DFT results

## Cu(111) with one in four surface atoms substituted by Mn
DFT (PBEsol) results
remark: the added element's arrangement is assumed
vacuum work function: 4.82 eV

## CoSi2, (375) surface, fluorite structure, unreconstructed, terrace ending in a whole Si-Co-Si layer, vicinal to (111), lowest-energy edge termination in PBEsol at midway chemical potentials, whose least coordinated atom is Si with 5 neighbours, with 1 more Si atom per period than the crystal and its terraces would have
r²SCAN+rVV10 on rescaled PBEsol geometries results
remark: not checked against measurements
vacuum work function: 5.08 eV

## dinickel silicide (Pnma, no. 62), (102) face, outer planes as cut: Ni2/Ni/Ni/Si at depths of 0.0/0.5/0.9/1.1 Å, axes: 5.0 × 3.7 × 7.0 Å
rev-vdW-DF2 results
remark: not checked against measurements
vacuum work function: 4.94 eV
experiment: Ni2Si (Pnma): work function 4.9 eV